Crystal, System, Theory, Remark, Result
amorphous indium gallium oxide with an atomic In:Ga ratio of 1:5, "Ga atom (bonded to 4 O at 1.83 to 1.91 Å) (the lower in coupling of 2 such), quenched structure 5, no defects", r²SCAN, such values missed their lab check; a learned potential made the glass, quadrupole interaction constant C_Q of the ⁷¹Ga nucleus -16.3 MHz; quadrupolar asymmetry parameter ηQ 0.46
amorphous In-Ga oxide (In:Ga = 2:1), "Ga atom (bonded to 5 O at 1.92 to 2.13 Å), defect-free, quenched sample 7", HSE06 on r2SCAN geometries, such values missed their lab check; a learned potential made the glass, quadrupole interaction constant C_Q of the ⁷¹Ga nucleus 22.4 MHz
amorphous Ga2O3, "Ga atom (bonded to 4 O; 2.94 Å from the defect) at interstitial H (charge -1; as H on metal; nearest metals Ga at 1.6 Å, Ga at 2.0 Å, Ga at 2.7 Å, Ga at 2.9 Å and Ga at 2.9 Å)", LAK on r2SCAN geometries, such values missed their lab check; a learned potential made the glass; usually not the lowest form at this charge, quadrupole interaction constant C_Q of the ⁷¹Ga nucleus -11.3 MHz
"amorphous multicomponent oxide with In, Ga and Zn cations in a mole ratio of 1:1:2", "Ga atom (bonded to 4 O; 3.72 Å from the defect) at interstitial H (charge -1; as H on metal; nearest metals Zn at 1.6 Å, Ga at 1.7 Å, Ga at 3.5 Å, In at 3.5 Å and In at 3.6 Å)", r²SCAN, "such values missed their lab check; a learned potential made the glass; usually not the lowest form at this charge; the sign means little, as η is near 1", quadrupole interaction constant C_Q of the ⁷¹Ga nucleus 15.8 MHz; quadrupolar asymmetry parameter ηQ 0.90
amorphous indium gallium oxide with an atomic In:Ga ratio of 1:2, "Ga atom (bonded to 4 O; 3.88 Å from the defect) at interstitial H (charge -1; as a hydroxyl; nearest metals Ga at 2.4 Å, Ga at 2.6 Å, In at 2.7 Å, Ga at 2.9 Å and In at 2.9 Å)", HSE06 on r2SCAN geometries, "such values missed their lab check; a learned potential made the glass; metals trap two of the electrons, and in HSE06 such forms are almost never as stable as charge +1; includes a lasting rearrangement of the glass", quadrupole interaction constant C_Q of the ⁷¹Ga nucleus -16.9 MHz
"amorphous multicomponent oxide with In, Ga and Zn cations in a mole ratio of 3:1:1", "Ga atom (bonded to 5 O; 2.69 Å from the defect) at interstitial H (charge +1; as a hydroxyl; nearest metals In at 2.6 Å, Ga at 2.7 Å, In at 2.7 Å, In at 2.8 Å and In at 2.8 Å)", HSE06 on r2SCAN geometries, such values missed their lab check; a learned potential made the glass, quadrupole interaction constant C_Q of the ⁷¹Ga nucleus 10.3 MHz
amorphous gallium zinc oxide with an atomic Ga:Zn ratio of 5:1, "Ga atom (bonded to 4 O and 1 H; to 4 O without the defect; 1.73 Å from the defect) at interstitial H (charge -1; as H on metal; nearest metals Zn at 1.7 Å, Ga at 1.7 Å, Ga at 2.6 Å, Ga at 2.6 Å and Ga at 3.3 Å)", LAK on r2SCAN geometries, such values missed their lab check; a learned potential made the glass; usually not the lowest form at this charge, quadrupole interaction constant C_Q of the ⁷¹Ga nucleus 22.3 MHz
"amorphous multicomponent oxide with In, Ga and Zn cations in a mole ratio of 1:4:1", "Ga atom (bonded to 5 O at 1.88 to 2.06 Å), quenched structure 3, no defects", HSE06 on r2SCAN geometries, such values missed their lab check; a learned potential made the glass, quadrupole interaction constant C_Q of the ⁷¹Ga nucleus -19.3 MHz
amorphous InGaZnO4, "Ga atom (bonded to 5 O; 3.53 Å from the defect) at an O vacancy with one H 4.1 Å away (charge -1; as H on metal; the missing O was bonded to 2 Ga and 1 Zn; the metals nearest to the vacant site are In at 2.0 Å, In at 2.1 Å, In at 2.4 Å, Ga at 2.8 Å and Ga at 3.5 Å)", LAK on r2SCAN geometries, "such values missed their lab check; a learned potential made the glass; it may ionize in a larger cell; metals trap two of the electrons, and in HSE06 such forms are almost never as stable as charge +1", quadrupole interaction constant C_Q of the ⁷¹Ga nucleus 30.1 MHz
amorphous gallium zinc oxide with an atomic Ga:Zn ratio of 1:1, "Ga atom (bonded to 5 O; to 4 O without the defect; 3.96 Å from the defect) at an O vacancy (charge 0; the missing O was bonded to 2 Ga and 1 Zn; nearest metals Ga at 1.5 Å, Ga at 1.7 Å, Zn at 2.5 Å, Ga at 3.5 Å and Ga at 3.8 Å)", LAK on r2SCAN geometries, such values missed their lab check; a learned potential made the glass, quadrupole interaction constant C_Q of the ⁷¹Ga nucleus 23.0 MHz
amorphous In-Ga-Zn oxide (In:Ga:Zn = 1:3:2), "Ga atom (bonded to 6 O; to 5 O without the defect; 3.99 Å from the defect) at an O vacancy (charge 0; the missing O was bonded to 1 In and 2 Zn; nearest metals Zn at 1.8 Å, In at 1.8 Å, Zn at 1.8 Å, In at 3.4 Å and In at 3.4 Å)", r²SCAN, such values missed their lab check; a learned potential made the glass, quadrupole interaction constant C_Q of the ⁷¹Ga nucleus -21.1 MHz; quadrupolar asymmetry parameter ηQ 0.52
amorphous indium gallium oxide with an atomic In:Ga ratio of 3:1, "Ga atom (bonded to 4 O at 1.81 to 1.86 Å) (the highest in coupling of 3 such), quenched structure 7, no defects", HSE06 on r2SCAN geometries, such values missed their lab check; a learned potential made the glass, quadrupole interaction constant C_Q of the ⁷¹Ga nucleus 12.7 MHz